First-principles data

SnO₂, (110) film, thickness: approx. 7 Å / HSEsol / EA: 5.13 eV
TiO₂, (001) film, approximately 9 Å thick, with Se on the outermost O sites / RPBE / EA: 4.89 eV
Y₂ScAlO₆ [P6̄m2, hexagonal], (112̄0)-oriented surface, 3.5 Å thick / LDA / EA: 2.72 eV
Cd5SSe4 [Imm2], (100) surface, 6.5 Å film / r²SCAN / EA: 3.99 eV
HfO₂, (101) film, approximately 9 Å thick, with Se on the outermost O sites / TPSS / EA: 4.48 eV
SnGeO₄ [Cmmm, orthorhombic], (100)-oriented surface, 6.5 Å thick / HSE / EA: 6.74 eV
NbP [I4₁md, tetragonal], (110)-oriented surface, 8.2 Å thick / revTPSS / EA: 3.88 eV
wurtzite CdSe [P63mc], (11-20) surface, 8.6 Å film / HSE06@PBE / EA: 4.00 eV; vs experiment: CdSe (P63mc): electron affinity = 4.95 eV (approximate value)
AlTaO₄ [P2/c, monoclinic], (001)-oriented surface, 4.9 Å thick / GGA-PBEsol / EA: 4.13 eV
W₃Te₂S₄, sheet / PBEsol+SOC / EA: 3.57 eV
CdZn₄S₄Se [R3m, rhombohedral], (112̄0)-oriented surface, 7.8 Å thick / GGA-PBEsol / EA: 3.88 eV
ZnO [P42/mnm], (100) surface, 11.2 Å film / GGA-PBE / EA: 4.70 eV; vs experiment: ZnO (P63mc): electron affinity = 4.2 eV (approximate value)